Calculations on a neutral lanthanum vacancy in Br6 K2 La1 Rb1 (R3) (40-atom cell, from the pure elements) with BLYP (remark: doubtful: it includes the strain energy of another functional's geometry) yield a ΔE$_{f}$ of 10.73 eV.
With PET-OMat-S (machine-learned potential), we obtain for a neutral Si vacancy (site 1 of 2) in La8Si5As (I-4) (28-atom cell, from the pure elements) a ΔE$_{f}$ of 1.73 eV.
With DFT-r2SCAN, we obtain for neutral antisite indium on the titanium sublattice (next to 2 In and 10 Ti) in In1 Ti5 (P$\bar{6}$2m) (36-atom cell, In-rich) a ΔE$_{f}$ of -0.52 eV.
With DFT-PBEsol, we obtain for the neutral hydrogen interstitial in Cd8 S7 Se1 (R3m) (48-atom cell, from the pure elements) a ΔE$_{f}$ of 1.63 eV.
With DFT-r2SCAN, we obtain for a neutral zinc vacancy in La13 Zn2 (P$\bar{1}$) (30-atom cell, La-rich) a ΔE$_{f}$ of 0.54 eV.
With DFT-PBEsol, we obtain for the neutral hydrogen interstitial in Ge3 Nb8 Si3 Ti2 (P1) (32-atom cell, from the pure elements) a ΔE$_{f}$ of -0.42 eV.
Calculations on a neutral aluminum interstitial in cubic aluminum trifluoride (64-atom cell, Al-rich) with r²SCAN+D3(BJ)-ATM yield a ΔE$_{f}$ of 7.71 eV.
With r²SCAN+rVV10, we obtain for the neutral oxygen interstitial in S1 Se1 Zr1 (P6$_{3}$mc) (24-atom cell, from the pure elements) (remark: doubtful: it includes the strain energy of another functional's geometry) a ΔE$_{f}$ of -1.26 eV.
Calculations on a neutral niobium vacancy in Mo2 N4 Nb1 Ti1 (P$\bar{6}$m2) (32-atom cell, from the pure elements) with MACE-MPA-0 (machine-learned potential) yield a ΔE$_{f}$ of 2.05 eV.
Calculations on a neutral copper vacancy in Cu1 Hf4 Zn1 (P4/mcc) (24-atom cell, from the pure elements) with BEEF-vdW (remark: doubtful: it includes the strain energy of another functional's geometry) yield a ΔE$_{f}$ of 1.25 eV.
With PET-OMAD-S (machine-learned potential), we obtain for a neutral tin vacancy (site 1 of 3) in Hg1 Pb2 S6 Sn3 (P1) (36-atom cell, from the pure elements) a ΔE$_{f}$ of 0.67 eV.
With optB88-vdW, we obtain for a neutral germanium vacancy in Al6 Ge2 Pd1 (P31m) (27-atom cell, from the pure elements) (remark: doubtful: it includes the strain energy of another functional's geometry) a ΔE$_{f}$ of 0.02 eV.
Calculations on a neutral strontium vacancy (6-fold site) in O1 Sb2 Sr2 Zn2 (P6$_{3}$/mmc) (42-atom cell, from the pure elements) with PET-OMat-S (machine-learned potential) yield a ΔE$_{f}$ of 3.30 eV.
With DFT-PBEsol, we obtain for a neutral aluminum vacancy in Al1 Fe4 Si3 (P4/mmm) (32-atom cell, from the pure elements) a ΔE$_{f}$ of 2.78 eV.
With DFT-r2SCAN, we obtain for a neutral Ir-on-Al antisite (next to 3 Al and 3 Ir) in Ca2Ir2Al3 (C2/m) (28-atom cell, from the pure elements) a ΔE$_{f}$ of 1.37 eV.
With DFT-PBEsol, we obtain for a neutral O vacancy in Ba2La4Sb3O2 (I4/mmm) (33-atom cell, from the pure elements) a ΔE$_{f}$ of 6.41 eV.
With r²SCAN+SOC, we obtain for neutral antisite tantalum on the molybdenum sublattice (site 5 of 5) in Mo5 Ta1 W1 (I4mm) (35-atom cell, from the pure elements) (remark: doubtful: it includes the strain energy of another functional's geometry) a ΔE$_{f}$ of -0.04 eV.
With DFT-PBEsol, we obtain for a neutral arsenic vacancy (site 3 of 3) in Al5 As3 In2 P4 (R3m) (42-atom cell, from the pure elements) a ΔE$_{f}$ of 1.89 eV.
Calculations on a neutral zinc vacancy in Cu6 Pt1 Zn1 (P4/mmm) (32-atom cell, from the pure elements) with PET-MAD-S 1.6 (machine-learned potential) yield a ΔE$_{f}$ of 1.66 eV.
With SevenNet-l3i5 (machine-learned potential), we obtain for neutral antisite selenium on the sulfur sublattice in Cs4 S1 Se1 (R$\bar{3}$m) (24-atom cell, from the pure elements) a ΔE$_{f}$ of -0.19 eV.
With DFT-r2SCAN, we obtain for the neutral carbon interstitial in P1 Pd6 Sn2 (P31m) (27-atom cell, from the pure elements) a ΔE$_{f}$ of 3.74 eV.
Calculations on a neutral calcium vacancy (next to 1 Ga and 7 Zn) in Ca6 Ga1 Zn5 (Cmmm) (36-atom cell, from the pure elements) with DFT-PBEsol yield a ΔE$_{f}$ of 1.60 eV.
With DFT (LDA), we obtain for a neutral Ge vacancy (site 2 of 5) in Ti4GaGe7 (C2) (48-atom cell, from the pure elements) (remark: doubtful: it includes the strain energy of another functional's geometry) a ΔE$_{f}$ of 1.35 eV.
Calculations on a neutral Sb-on-P antisite (site 3 of 3) in Ga8P3As2Sb3 (P3m1) (48-atom cell, from the pure elements) with BLYP (remark: doubtful: it includes the strain energy of another functional's geometry) yield a ΔE$_{f}$ of 1.02 eV.